Calculated properties

The reaction O-GaMe2* + N2O → O-GaMe(OMe)* + N2 (oxidant's insertion; following O-H* + GaMe3 → O-GaMe2* + CH4; the grafted Ga is bonded to one O and one OH of the surface) on α-cristobalite SiO2(101) with 4.9 single silanols per nm² (1.63 nm² cell) was studied in HSE06-D3(BJ)//r²SCAN+rVV10 (remark: not checked against measurements), where its activation barrier (from the adsorbed state) equals 2.31 eV, its transition-state energy (relative to the separated reactants) equals 2.06 eV, its reverse barrier (from the adsorbed products) equals 5.10 eV and its overall barrier (largest rise from any state to a later one, desorption included) equals 2.31 eV.

The reaction PH3(g) → PH2* + H* (dissociative adsorption) at the two atoms of one dimer (bare Si and bare Si) on otherwise H-terminated 3C-SiC(001)-(2×1) surface (1.52 nm² slab cell) was studied in RPBE//r²SCAN+rVV10 (remark: r2SCAN+rVV10 missed its lab check on barriers), where its activation barrier (from the adsorbed state) equals 0.39 eV, its transition-state energy (relative to the separated reactants) equals -0.10 eV and its reverse barrier equals 2.30 eV.

The reaction Ga(C2H5)3(g) + NH2* → NH(Ga(C2H5)2)* + C2H6(g) (exchange with a surface group; the two bonds swap partners) at a surface Al atom on otherwise H-covered AlN(0001) (H on three top atoms in four, a neighbouring Al bears H, 1.00 nm² cell) was studied in r²SCAN+rVV10 (remark: not checked against measurements; a higher saddle may lie on the way; a lower path may exist; the saddle covers only a later part of the step; the saddle may be that of another motion; the surface rearranged as it relaxed), where its activation barrier (from an intermediate) equals 1.30 eV, its transition-state energy (relative to the separated reactants) equals -1.14 eV and its overall barrier (largest rise from any state to a later one, desorption included) equals 1.64 eV.

The reaction SiH3CH3(g) → SiH2CH3* + H* (dissociative adsorption; SiH2CH3 goes to the Ge atom and H to the Sn atom) at the two atoms of one dimer (bare Ge and bare Sn) on otherwise H-passivated Ge(001)-2×1 surface (2.56 nm² slab cell) was studied in r²SCAN+rVV10 (remark: this method missed its lab check on barriers), where its activation barrier (from the adsorbed state) equals 0.97 eV, its transition-state energy (relative to the separated reactants) equals 0.46 eV, its reverse barrier equals 1.87 eV and its overall barrier (largest rise from any state to a later one) equals 0.97 eV.

Within HSE06-D3(BJ)//r²SCAN+rVV10, the etch step (*Si)2(*SiF)GeF + HF(g) → (*Si)2GeF2 + *SiHF (HF breaking the Ge-Si dimer bond) on Si0.5Ge0.5(100)(2×1) with one F per dimer atom (starting geometry around one Ge atom: Ge-F bond of 1.74 Å, Ge-Si bonds of 2.40, 2.41 and 2.46 Å, in a cell of 1.22 nm²) (remark: r2SCAN+rVV10 missed its lab check on barriers; one random arrangement of the alloy) is found to have an activation barrier (from the adsorbed state) of 1.72 eV.

The etch step Br2(g) → Br (on a further Si) + Br (on a further Si), with the surface's Si-Si parted (the first reaction of Br2 near the Si-Si back bond of (*Si)SiF3; once the site has reacted with 2 F2) on Si(100)-(2×1), with one F on each dimer atom (1.18 nm² cell) was studied in r²SCAN+rVV10 (remark: this method missed its lab check on barriers; another bond may react more easily), where its activation barrier (from the adsorbed state) equals 0.50 eV, its transition-state energy (relative to the separated reactants) equals 0.23 eV, its reverse barrier equals 3.08 eV and its overall barrier (largest rise from any state to a later one) equals 0.50 eV.

The etch step *Al + *OH + HCl(g) → *Al-Cl + H2O(g) (HCl turning OH into H2O; once the site has reacted with 1 HCl) on bare α-Al2O3(1-102) (1.22 nm² cell) was studied in r²SCAN+rVV10 (remark: not checked against measurements; a higher saddle may lie on the way; the saddle covers only a later part of the step), where its activation barrier (from the adsorbed state) equals 0.71 eV and its transition-state energy (relative to the separated reactants) equals 0.09 eV.

Within RPBE//r²SCAN+rVV10, the etch step (*Ge)2(*GeBr)GeBr + HCl(g) → (*Ge)2GeBrCl + *GeHBr (HCl breaking the Ge-Ge dimer bond) on Ge(100)-(2×1), with one Br on each dimer atom (1.28 nm² cell) (remark: r2SCAN+rVV10 missed its lab check on barriers) is found to have an activation barrier (from the adsorbed state) of 2.44 eV, a transition-state energy (relative to the separated reactants) of 2.45 eV and a reverse barrier of 0.99 eV.

Within r²SCAN+rVV10, the reaction N-Zr(C5H5)(NMe2)2* + N2H4 → N-Zr(C5H5)(NMe2)(NHNH2)* + HNMe2 (co-reactant's ligand exchange; following N-H* + ZrCp(NMe2)3 → N-Zr(C5H5)(NMe2)2* + HNMe2; the grafted Zr is bonded to one NH of the surface) on β-Si3N4(0001) with respective NH2 and NH surface densities of 6.0 and 6.0 nm⁻² (periodic cell with a 1.50 nm² cross section) (remark: this method missed its lab check on barriers) is found to have an activation barrier (from the adsorbed state) of 0.82 eV, a transition-state energy (relative to the separated reactants) of 0.28 eV, a reverse barrier (from the adsorbed products) of 0.44 eV and an overall barrier (largest rise from any state to a later one, desorption included) of 0.82 eV.

Within RPBE//r²SCAN+rVV10, the reaction C2H5* → H* + C2H4(g) (β-hydride elimination; the group's β H atom goes to the In atom that bore the alkyl) at two neighbouring top atoms (In-C2H5 and In-H) on H-terminated InN(0001) apart from the reaction site (H adatoms at 0.75 per surface atom, 1.30 nm² cell) (remark: not checked against measurements) is found to have an activation barrier (largest rise from a minimum to a saddle) of 1.12 eV, a reverse barrier (from an intermediate) of 1.01 eV and an overall barrier (largest rise from any state to a later one, desorption included) of 1.12 eV.

The reaction PH3(g) → PH2* + H* (dissociative adsorption; PH2 goes to the Ga atom and H to the N atom) at two bonded surface atoms (bare Ga and bare N) on clean GaN (10-10) (1.32 nm² slab cell) was studied in r²SCAN+rVV10 (remark: this method missed its lab check on barriers), where its activation barrier (from the adsorbed state) equals 0.85 eV, its transition-state energy (relative to the separated reactants) equals -0.19 eV and its reverse barrier equals 2.19 eV.

Within r²SCAN+rVV10, the reaction La-O + NH3 → La-NH2 + H-O of one molecule with one La-O bond in amorphous La2Si2O7 network (attack at the La of one LaO8 unit, on a typical 2.43 Å bond whose leaving O is linked to 1 Si and 2 La at 108° and 157° to it) (remark: barely checked against measurements; a learned potential made the glass; other bonds change too; probably about 0.2 eV too low, to judge by coupled cluster on molecules; the search is unsure in glasses with a metal; a higher saddle may lie on the way) is found to have an activation barrier (from the molecule's lowest state beside the bond) of 0.43 eV.

The ligand transfer F* + SiCl(CH3)3 → Cl* + SiF(CH3)3, which hands Cl to a top Hf atom (originally bonded to 5 F and 3 O) on fluorine-terminated m-HfO2(-111) with a F surface density of 18.3 nm⁻² (lateral cell area of 1.31 nm²) was studied in rev-vdW-DF2//r²SCAN+rVV10 (remark: r2SCAN+rVV10 missed its lab check on barriers; a lower path may exist; a surface atom is also pulled from its site; the starting site has a lower form; the surface is metastable, as it has a lower form), where its activation barrier (from the adsorbed state) equals 1.47 eV, its transition-state energy (relative to the separated reactants) equals 0.99 eV, its reverse barrier (from the adsorbed products) equals 0.88 eV and its overall barrier (largest rise from any state to a later one, desorption included) equals 1.47 eV.

Within rev-vdW-DF2 on r²SCAN+rVV10 geometries, the reaction Sn-O + H2O → Sn-OH + H-O of one molecule with one Sn-O bond in amorphous SnO2 network (scission of a representative 2.04 Å bond, with 7 O around the attacked tin and 3 Sn around the leaving oxygen, whose other bonds lie 109° and 133° from it) (remark: barely checked against measurements; a learned potential made the glass; other bonds change too; probably about 0.2 eV too low, to judge by coupled cluster on molecules; the search is unsure in glasses with a metal; includes the molecule's move from another atom, where it may react more easily) is found to have an activation barrier (from the molecule's lowest state beside the bond) of 1.59 eV.

Within r²SCAN on r²SCAN+rVV10 geometries, the reaction Y-O + NH3 → Y-NH2 + H-O of one molecule with one Y-O bond in amorphous Y2O3 network (for the bond that gave the lowest TS in the search) (remark: barely checked against measurements; a learned potential made the glass; probably about 0.2 eV too low, to judge by coupled cluster on molecules; the search is unsure in glasses with a metal; the attacked bond doesn't fully break) is found to have an activation barrier (from the molecule's lowest state beside the bond) of 0.10 eV.

Within HSE06-D3(BJ)//r²SCAN+rVV10, the ligand transfer F* + CH3OH → OCH3* + HF, which hands OCH3 to a top Zn atom (originally bonded to 4 F and 1 O) on fluorinated w-ZnO(10-10) (11.9 F/nm²) (lateral cell area of 1.34 nm²) (remark: r2SCAN+rVV10 missed its lab check on barriers; a higher saddle may lie on the way; the surface is metastable, as it has a lower form) is found to have an activation barrier (from the adsorbed state) of 0.57 eV, a transition-state energy (relative to the separated reactants) of -0.24 eV, a reverse barrier (from the adsorbed products) of 0.10 eV and an overall barrier (largest rise from any state to a later one, desorption included) of 0.76 eV.